With HSE06, we obtain for palladium replacing cobalt in CoIn₅La [P4/mmm] (1 in 4) (remark: doubtful: it includes the strain energy of another functional's geometry) a ΔE_sub of -2.27 eV.

With MACE-MPA-0 (machine-learned potential), we obtain for NNb₂Zr [P4/nmm] a heat of formation of -0.85 eV per atom.

With vdW-DF3-opt1, we obtain for thallium replacing aluminum in AlAu [Pnma] (25% Tl) a near-Fermi-level density of states (DOS, window half-width ≈ 0.4 eV) of 0.271 states/eV per atom.

With PET-OMAD-S (machine-learned potential), we obtain for CuIrS₂ [C2/m] (remark: without LO-TO splitting) a maximum zone-center phonon frequency (no LO-TO splitting) of 429 cm^-1.

With r²SCAN, we obtain for germanium replacing gallium in Cd₂CuGaS₄ [Cm] (1 in 4) (remark: doubtful) a net spin magnetisation per cell of 0.333 Bohr magnetons and a largest on-site spin moment of 0.057 Bohr magnetons.

Calculations on the (110) CuMoO₄ surface [Cmcm] (9.6 Å film) with GGA-PBEsol (remark: doubtful: differences from other cells or methods may come from unequal k-meshes, smearings or other settings) yield a largest on-site spin moment of 0.325 Bohr magnetons.

With r²SCAN, we obtain for chalcopyrite AgInTe₂ a G_VRH of 14.28 GPa, an E_VRH of 38.46 GPa, a c11 of 53.22 GPa, a c12 of 35.59 GPa, a c13 of 36.20 GPa and a c33 of 53.00 GPa.

Experiment gives HgS (β, F-43m) an electron mass of 0.028 m_e. Calculations on HgS [Pnma] with rev-vdW-DF2 yield a conduction-band effective mass of 0.32 mₑ.

Calculations on a neutral antimony-on-nickel antisite in half-Heusler MnNiSb [F-43m] (24-atom cell) with GGA-PBEsol (remark: doubtful: two programs disagree under PBEsol) yield a net spin magnetisation per cell of 33.23 Bohr magnetons.

With GGA-PBEsol, we obtain for Ti3Zn2Ga [P4/mmm] an atomic volume of 14.9 Å3/atom.

With HSE12s, we obtain for BBrMg₂N₂ [C2/c] a computed band gap E_g of 4.73 eV.

When F2Mg (P42/mnm) is measured, a = 4.621, c = 3.05 Å (sellaite, rutile type, 291 K, X-ray diffraction) and the density is 3.18 g/cm³ (sellaite). Calculations on rutile F₂Mg with HSE06 yield a lattice constant a of 4.641 Å, a unit-cell edge length c of 3.054 Å, a ρ_calc of 3.145 g/cm³, a mean NN distance of 1.992 Å and a mean separation ⟨d⟩ between magnesium and its 6 closest neighbors of 1.997 Å.

With HSE06, we obtain for In₈Mg [I4/mmm] a heat of formation of -0.02 eV per atom.

Calculations on bismuth replacing niobium in fergusonite LuNbO₄ (1 in 4) with DD-r2SCANH yield a computed largest eigenvalue gap in the neighborhood of the Fermi level of 4.566 eV and a computed energy of the lowest unoccupied state relative to the highest occupied state of 4.566 eV.

Calculations on In substituting for Ga in V4GaC2 [Cmcm] (1 in 6) with GGA-PBEsol yield a near-Fermi-level density of states (DOS, window half-width ≈ 0.4 eV) of 0.652 states/eV per atom.

Calculations on indium replacing germanium (3-fold site) in Ge₂N₄Zr [R3m] (1 in 8) with HLE17 yield a net spin magnetisation per cell of 1 Bohr magnetons and a largest on-site spin moment of 0.101 Bohr magnetons.

Calculations on Al₂Ga₈Zn [P4/mmm] with LDA yield a near-Fermi-level density of states (DOS, window half-width ≈ 0.4 eV) of 0.373 states/eV per atom.

With rVV10, we obtain for S₄TeZr [C2/m] an atomic volume of 24.2 Å3/atom.

Calculations on a (110)-oriented film of GaOSc₃ (about 13 Å thick (on the ordered crystal's own axes), with Y for the outermost Sc) with r²SCAN yield a work function φ of 2.81 eV.

Calculations on C₃Hf₄N [P4/mmm] with GGA-PBEsol (remark: without LO-TO splitting) yield a maximum zone-center phonon frequency (no LO-TO splitting) of 617 cm^-1.

Calculations on the (10-10) surface of BaRh2Sb [R-3m] (6.5 Å film) with GGA-PBEsol yield a work function φ of 3.65 eV.

With optB88-vdW, we obtain for CaClSTl [R3m] a reciprocal of the direction-averaged inverse hole effective mass of 0.682 mₑ, a G_VRH of 12.97 GPa, an E_VRH of 33.44 GPa, a c11 of 52.83 GPa and a c12 of 19.00 GPa.

Calculations on a neutral arsenic-on-scandium antisite in AsScTe [P4/nmm] (24-atom cell) with r2SCAN+SOC (remark: doubtful) yield a near-Fermi-level density of states (DOS, window half-width ≈ 0.4 eV) of 0.281 states/eV per atom.

With r2SCAN+rVV10, we obtain for a neutral tellurium vacancy (site 2 of 2) in NbSe₃TeW [P3m1] (48-atom cell) (remark: doubtful: the cells may differ in a second way, such as a distortion that only some of them made, so their differences needn't come from the stated change) a near-Fermi-level density of states (DOS, window half-width ≈ 0.4 eV) of 0.410 states/eV per atom.

Calculations on a 2D form of Hf₂SSe₅Ta [Cm] (1 layer) with LDA yield a near-Fermi-level density of states (DOS, window half-width ≈ 0.2 eV) of 0.329 states/eV per atom.

With HSE06, we obtain for the (010) Ba₂HfOS₃ surface [Immm] (10.0 Å film) a VBM depth below vacuum of 4.95 eV.

Calculations on a neutral yttrium vacancy in Fe₂O₄Y [C2/m] (28-atom cell, from the pure elements) with r2SCAN+rVV10 (remark: doubtful: it includes the strain energy of another functional's geometry) yield a defect formation energy of 7.96 eV.

With HISS, we obtain for arsenic replacing manganese in AlB2-type B₂Mn (1 in 8) (remark: not the ground state) a near-Fermi-level density of states (DOS, window half-width ≈ 0.4 eV) of 0.165 states/eV per atom, a spin polarisation near the Fermi level of -17.39 %, a net spin magnetisation per cell of 27.97 Bohr magnetons and a largest on-site spin moment of 4.128 Bohr magnetons.

With HSE06, we obtain for a neutral tin-on-strontium antisite in SeSnSrTe [Pmm2] (32-atom cell) a computed largest eigenvalue gap in the neighborhood of the Fermi level of 0.852 eV and a computed energy of the lowest unoccupied state relative to the highest occupied state of 0.852 eV.

With PET-MAD-S 1.6 (machine-learned potential), we obtain for the (001) CuSbTi surface [I4/mmm] (13.4 Å film) an E_surf of 0.94 J/m².

With optB88-vdW, we obtain for Nb5CrCN5 [Pm] (remark: not the ground state) a near-Fermi-level density of states (DOS, window half-width ≈ 0.4 eV) of 0.423 states/eV per atom, a spin polarisation near the Fermi level of 6.21 % and a largest on-site spin moment of 2.776 Bohr magnetons.

Calculations on Ir₈Sr₃Y [Cm] with GGA-PBEsol yield a near-Fermi-level density of states (DOS, window half-width ≈ 0.4 eV) of 0.861 states/eV per atom.